DFT results

formula; system; method; remark; transition-state destabilization relative to the clean surface, both energies referenced to the gas (positive = less stable) [eV]
decomposition of Si3H8* to SiH3SiH2SiH2* + H* over Ni/Si-terminated NiSi(111) in the presence of preadsorbed atomic chlorine (6.9 atoms/nm²); slab cell with a surface area of 1.16 nm²; rev-vdW-DF2; "this method missed its lab check on clean surfaces' barriers; it binds differently on the clean surface"; 0.36
the reaction Rh(MeCp)(chd)* + O* → Rh(cyclo[C(CH2)CHCHCHCH])(chd)* + OH* on Rh(211) precovered with 7.9 O per nm²; 1.78 nm² cell, chd: 1,3-cyclohexadiene; optB88-vdW//rev-vdW-DF2; "the same calculation in rev-vdW-DF2 missed its lab check on clean surfaces' barriers; the layer rearranges into a higher form than its reference, and a lower one may exist; it binds differently on the clean surface; the clean surface's cell may differ in width"; 2.53
Si3H8* → SiH3SiHSiH3* + H* on I-precovered, Si-terminated Mo3Si(110) (5.9 I/nm²); slab cell with a surface area of 1.35 nm²; rev-vdW-DF2; "this method missed its lab check on clean surfaces' barriers; the layer rearranges into a higher form than its reference, and a lower one may exist; it binds differently on the clean surface"; 2.40
the reaction H2* → 2 H* on Mo(321) precovered with 1.8 PhEt per nm²; 1.67 nm² cell, PhEt: ethylbenzene; r²SCAN+rVV10//rev-vdW-DF2; "the same calculation in rev-vdW-DF2 missed its lab check on clean surfaces' barriers; the clean surface's cell may differ in width"; 0.14